a bilayer of WSSe (S-W-Se from the bottom) on WSSe (Se-W-S from the bottom) sliding from AbA BcB to AbA CaC stacking (sites lettered from the bottom, anions in capitals) was studied in DFT (LDA) (remark: the same calculation in r2SCAN+rVV10 missed its lab check), where its FK-model width of a shear domain boundary equals 3.79 nm.
parallel-stacked bilayer MoS2 along the AbA BcB → AbA CaC sliding path (sites lettered from the bottom, anions in capitals) was studied in DFT (LDA) (remark: the same calculation in r2SCAN+rVV10 missed its lab check), where its FK-model width of a shear domain boundary equals 3.51 nm.
Within r2SCAN+rVV10, parallel-stacked bilayer InSe switched from AbbA BccB to AbbA CaaC by interlayer sliding (at -1% biaxial strain, sites lettered from the bottom, anions in capitals) (remark: this method missed its lab check) is found to have a FK-model width of a shear domain boundary of 3.73 nm.
Within DFT (LDA), an antiparallel bilayer of PtSe2 sliding from AbC AcB to AbC BaC stacking (under a vertical pressure of 8 GPa, sites lettered from the bottom, anions in capitals) (remark: the same calculation in r2SCAN+rVV10 missed its lab check) is found to have a FK-model width of a shear domain boundary of 1.48 nm.
parallel-stacked bilayer WS2 along the AbA BcB → AbA CaC sliding path (at +2% biaxial strain, sites lettered from the bottom, anions in capitals) was studied in rev-vdW-DF2 (remark: the same calculation in r2SCAN+rVV10 missed its lab check; sensitive to the choice of valence shells), where its FK-model width of a shear domain boundary equals 3.90 nm.
parallel-stacked bilayer MoSe2 along the AbA BcB → AbA CaC sliding path (at -1% biaxial strain, sites lettered from the bottom, anions in capitals) was studied in DFT (LDA) (remark: the same calculation in r2SCAN+rVV10 missed its lab check), where its FK-model width of a shear domain boundary equals 3.65 nm.
Within rev-vdW-DF2, parallel-stacked bilayer WSe2 along the AbA BcB → AbA CaC sliding path (under a vertical pressure of 4 GPa, sites lettered from the bottom, anions in capitals) (remark: the same calculation in r2SCAN+rVV10 missed its lab check; sensitive to the choice of valence shells) is found to have a FK-model width of a shear domain boundary of 2.55 nm.
Within optB86b-vdW, an antiparallel bilayer of PtS2 sliding from AbC AcB to AbC BaC stacking (under a vertical pressure of 4 GPa, sites lettered from the bottom, anions in capitals) (remark: the same calculation in r2SCAN+rVV10 missed its lab check; sensitive to the choice of valence shells) is found to have a FK-model width of a shear domain boundary of 1.98 nm.
2L H-MoTe2 (parallel, AbA BcB → AbA CaC sliding) (at +1% biaxial strain, sites lettered from the bottom, anions in capitals) was studied in DFT (LDA) (remark: the same calculation in r2SCAN+rVV10 missed its lab check), where its FK-model width of a shear domain boundary equals 2.89 nm.
Within optB86b-vdW, a SnS2 bilayer with antiparallel layers shifting laterally from AbC AcB to AbC BaC stacking order (at -2% biaxial strain, sites lettered from the bottom, anions in capitals) (remark: the same calculation in r2SCAN+rVV10 missed its lab check; sensitive to the choice of valence shells) is found to have a FK-model width of a shear domain boundary of 3.82 nm.
a SnSe2 bilayer with antiparallel layers shifting laterally from AbC AcB to AbC BaC stacking order (at -4% biaxial strain, sites lettered from the bottom, anions in capitals) was studied in r2SCAN+rVV10 (remark: this method missed its lab check), where its FK-model width of a shear domain boundary equals 4.30 nm.
a HfSe2 bilayer with antiparallel layers shifting laterally from AbC AcB to AbC BaC stacking order (at +2% biaxial strain, sites lettered from the bottom, anions in capitals) was studied in DFT (LDA) (remark: the same calculation in r2SCAN+rVV10 missed its lab check), where its FK-model width of a shear domain boundary equals 4.49 nm.
Within optB86b-vdW, a parallel bilayer of WSi2N4 sliding from AbBcBbA BcCaCcB to AbBcBbA CaAbAaC stacking (sites lettered from the bottom, anions in capitals) (remark: the same calculation in r2SCAN+rVV10 missed its lab check; sensitive to the choice of valence shells) is found to have a FK-model width of a shear domain boundary of 7.40 nm.
Within optB86b-vdW, a bilayer of α-In2Se3-type Ga2Se3 (fourfold side up) on α-In2Se3-type Ga2Se3 (fourfold side down) sliding from AbBcA BaCcB to AbBcA CbAaC stacking (sites lettered from the bottom, anions in capitals) (remark: the same calculation in r2SCAN+rVV10 missed its lab check; sensitive to the choice of valence shells) is found to have a FK-model width of a shear domain boundary of 3.52 nm.
2L α-In2Se3 (tetrahedral sides outward, AbBcA/BaCcB → AbBcA/CbAaC sliding) (under a vertical pressure of 0.5 GPa, sites lettered from the bottom, anions in capitals) was studied in rev-vdW-DF2 (remark: the same calculation in r2SCAN+rVV10 missed its lab check; a layer's own planes slip at some shifts, so it may keep its form only by symmetry; sensitive to the choice of valence shells), where its FK-model width of a shear domain boundary equals 2.87 nm.
Within r2SCAN+rVV10, an antiparallel bilayer of ZrSe2 sliding from AbC AcB to AbC BaC stacking (at +2% biaxial strain, sites lettered from the bottom, anions in capitals) (remark: this method missed its lab check) is found to have a FK-model width of a shear domain boundary of 4.49 nm.
parallel-stacked bilayer BN sliding from the Ab Bc to the Ab Ca configuration (under a vertical pressure of 0.5 GPa, sites lettered from the bottom, anions in capitals) was studied in DFT (LDA) (remark: the same calculation in r2SCAN+rVV10 missed its lab check), where its FK-model width of a shear domain boundary equals 6.03 nm.
a HfS2 bilayer with antiparallel layers shifting laterally from AbC AcB to AbC BaC stacking order (under a vertical pressure of 2 GPa, sites lettered from the bottom, anions in capitals) was studied in rev-vdW-DF2 (remark: the same calculation in r2SCAN+rVV10 missed its lab check; sensitive to the choice of valence shells), where its FK-model width of a shear domain boundary equals 3.44 nm.